At the r2SCAN level, hexagonal InGa2N3 [No. 169] shows a formation energy of -0.42 eV atom⁻¹.

At the r2SCAN+rVV10 level, a (310)-oriented cubic LiTe3 surface [No. 229] shows a vacuum work function of 4.73 eV.

At the r2SCAN+rVV10, for the best-conducting or the mean polarisation level, rhombohedral Hg2ZrTe2 [No. 160] (remark: above a zero of ε1 at 0.54 eV that is too damped to count) shows a lowest plasmon energy for the most conductive or the average polarisation of 14.85 eV.

At the r2SCAN level, the (11-20) surface of BaSr7Ga4Nb4O24 [P3m1] shows a specific surface energy of 1.16 J/m2.

At the r2SCAN level, rhombohedral ZnSiF6 [No. 148] shows a total magnetic moment per atom of 0.00 Bohr magnetons per atom.

According to HSE06, TeSe2 [R-3m] has a computed bandgap energy of 0.41 eV.

At the Boltzmann equation in the hybrid HSE06 level, CuPtO2 [Pmna] (temperature: 300) (remark: without scattering by spins) shows an orientation-averaged phonon thermal conductivity at 300 K calculated with the HSE06 hybrid functional of 66.4 W/m-K, a lowest directional lattice thermal conductivity at 300 K from the Boltzmann transport equation with HSE06 of 56.35 W/m-K and a HSE06 Boltzmann-transport lattice thermal conductivity anisotropy (highest/lowest direction) at 300 K of 1.27.

According to r2SCAN, YMg3Hf12C4N12 [R-3m] has an energy width ΔE of the transparent range above the lowest plasmon resonance of 0.00 eV, a width of the photon-energy range with indefinite permittivity of 0.00 eV, a C* of 26, a lightness L* of 42, an a* value of 22 and a CIELAB yellow-blue coordinate b* of -13.

According to Meep, on r2SCAN, cubic LaY3SnSb3 [No. 221] has a wire-grid polarisation extinction ratio for 365 nm light of 24.9 dB and an optical transmission through the wire-grid polarizer (WGP) at 365 nm of 66 %.

According to r2SCAN+rVV10, a (100)-oriented tetragonal LiAgGa2S4 surface [No. 82] has a specific surface energy of 0.82 J/m2.

At the r2SCAN+rVV10 level, β-SbO2 [No. 15] shows a formation energy of -1.57 eV atom⁻¹. In the lab, Sb2O4 (orthorhombic, Pna21) shows a formation enthalpy of -908 kJ/mol.

At the r2SCAN level, HfCu3 [Pmmn] shows an atomic volume of 13.9 Å^3/atom.

According to r2SCAN, rhombohedral GeSbTe3 [No. 148] (carriers: holes, per-atom: 0.1) has a r2SCAN-calculated critical temperature for superconductivity at a hole doping level of 0.1 per atom of 0.0 K, a superconducting critical temperature Tc at a hole doping of 0.1 per atom (anisotropic theory, r2SCAN) of 0.0 K, an EPC constant λ at a p-type doping level of 0.1 holes/atom (r2SCAN) of 0.26 and an ω_log (r2SCAN, 0.1 holes/atom) of 7.1 meV.

At the r2SCAN level, α-SnS [No. 62] shows a decomposition energy (negative if stable) of 11 meV atom⁻¹ and an E_coh of 3.58 eV atom⁻¹. In experiments on it, the cohesive energy is 682 kJ/mol (heats of formation).

According to r2SCAN+D4, trigonal Cd2Te3Br4 [No. 164] has a modulus of rigidity of 10 GPa and an elastic modulus (E) of 25 GPa.

At the Boltzmann equation in PET-MAD, on a structure that the potential relaxed and DFT didn't level, monoclinic Mg4HfS6 [No. 12] (temperature: 300) shows a MLIP-BTE ⟨κ_lat⟩ at 300 K of 2.98 W/m-K, a BTE-calculated κ_latt in the direction of easiest heat flow at 300 K (ML interatomic potential) of 3.42 W/m-K, a LTC in the most thermally resistive direction at 300 K from the phonon Boltzmann equation with MLIP force constants of 2.49 W/m-K, a κph anisotropy ratio (max/min, 300 K, MLFF + BTE) of 1.37, a mean phonon thermal conductivity κph at 300 K for isotopically pure material (Boltzmann transport, machine-learned force field) of 3.01 W/m-K and a MLIP-BTE average phonon linewidth normalized by frequency at 300 K of 2.50 %.

At the r2SCAN+rVV10 level, monoclinic Sr2ErNbO6 [No. 12] (no spin) shows a formation energy of -3.48 eV atom⁻¹.

At the r2SCAN level, tetragonal Ta2MnB2 [No. 127] shows a site magnetic moment (max.) of 1.36 μ_B, a net magnetization of 0.00 T, a magnitude of the spin polarization at the Fermi level of 0.00 % and an energetic preference for ferromagnetism over the lowest-lying alternative ordering of -27 meV per magnetic atom.

At the PBEsol level, orthorhombic Ca2AgN [No. 63] shows an incompressibility of 56 GPa.

According to Boltzmann equation in r2SCAN+rVV10, NaTlGa2Te3 [C2/m] (temperature: 300) has an average κ_lat (r2SCAN+vdW, 300 K) of 0.65 W/m-K, a lowest directional κL at 300 K (r2SCAN, phonon BTE) of 0.57 W/m-K, a lattice thermal conductivity anisotropy ratio κ_max/κ_min at 300 K (BTE, r2SCAN) of 1.41, an average phonon linewidth-to-frequency ratio at 300 K from the Boltzmann transport equation with r2SCAN of 5.87 % and a r2SCAN BTE coherent share of κ_lat at 300 K of 21.71 %.

At the PBEsol, with HSE06's band energies level, trigonal MgAl2Si4C6 [No. 164] (carriers: holes) shows an acoustic scattering fraction of the p-type resistivity ρac/ρ (nearest 5%) of 20 % and a density of states effective mass m*d of holes from HSE06 bands of 5.21 m₀.

According to r2SCAN, cubic CaY7N8 [No. 225] has an atomic volume of 14.7 Å^3/atom.

At the r2SCAN+rVV10 level, Na2Ca3Br6Cl2 [R-3m] shows a formation energy of -2.24 eV atom⁻¹.

At the r2SCAN+rVV10 level, the (010) surface of NF3 [P-1] shows an ionisation energy of 8.81 eV.

According to r2SCAN+rVV10, the (11-21) surface of NaLiGa6Sn2P8 [P3m1] (remark: may be polar) has a specific surface energy of 1.07 J/m2.

At the r2SCAN level, orthorhombic YTe [No. 63] shows a modulus of rigidity of 28 GPa and an elastic modulus (E) of 72 GPa.

At the r2SCAN+rVV10 level, orthorhombic PdS2 shows a mass density of 4.95 g/cm^3, a decomposition energy (negative if stable) of -30 meV atom⁻¹ and an E_coh of 3.88 eV atom⁻¹. In experiments on PdS2 (Pbca), the density is 4.71 g/cm³ (orthorhombic).

At the r2SCAN level, the (010) surface of Ti2Ta2O9 [P2/m] shows a specific surface energy of 0.76 J/m2.

According to r2SCAN+rVV10, tetragonal In2GeSe [No. 122] has an incompressibility of 51 GPa.

According to r2SCAN, tetragonal LiPd2Ga [No. 123] has a modulus of rigidity of 52 GPa and an elastic modulus (E) of 137 GPa.

At the r2SCAN level, orthorhombic PbZnO2 [No. 61] shows a modulus of rigidity of 29 GPa and an elastic modulus (E) of 74 GPa.

At the rev-vdW-DF2 level, TlBaPbBiAsF5 [Pmn21] shows a mass density of 6.96 g/cm^3 and a decomposition energy (negative if stable) of 29 meV atom⁻¹.